{"formula": "Ba1 Pd2 Si1", "sg": "P6_3/mmc", "xc": "PET-OMAD-S (machine-learned potential)", "C44 [GPa]": 13.14, "VRH Poisson's ratio": 0.357, "longitudinal wave velocity of the polycrystalline aggregate [km/s]": 3.660, "speed of sound (shear waves, polycrystal) [km/s]": 1.728, "Debye temperature from elastic constants [K]": 206.2}
{"formula": "Ti3NbRu2", "sg": "P4/mmm", "case": "on the lattice of Ti3NbCo2", "xc": "PET-OMat-S (machine-learned potential)", "C44 [GPa]": 88.76, "VRH Poisson's ratio": 0.327, "longitudinal wave velocity of the polycrystalline aggregate [km/s]": 6.393, "speed of sound (shear waves, polycrystal) [km/s]": 3.244, "Debye temperature from elastic constants [K]": 442.2}
{"formula": "Fe1 Rh4 Si2", "sg": "R-3m", "xc": "PET-OMat-S (machine-learned potential)", "C44 [GPa]": 91.23, "VRH Poisson's ratio": 0.322, "longitudinal wave velocity of the polycrystalline aggregate [km/s]": 5.818, "speed of sound (shear waves, polycrystal) [km/s]": 2.983, "Debye temperature from elastic constants [K]": 413.6}
{"formula": "Cd3 Hg1 S3 Te1", "sg": "P3m1", "xc": "Stillinger-Weber (force field)", "C44 [GPa]": 27.04, "VRH Poisson's ratio": 0.284, "longitudinal wave velocity of the polycrystalline aggregate [km/s]": 4.046, "speed of sound (shear waves, polycrystal) [km/s]": 2.223, "Debye temperature from elastic constants [K]": 246.1}